Calculated properties

- HfNF in P4/nmm: HSE06 formation energy from the elements -2.6 eV/atom
- ordered LuOI0.5Br0.5 in Pmm2: rev-vdW-DF2 formation energy from the elements -2.8 eV/atom
- KGeTe in Cmcm: r2SCAN magnetization M 0.0 μB per atom
- Ba2TmTaO6 in I4/m: r2SCAN volumetric mass density 8.08 g/cc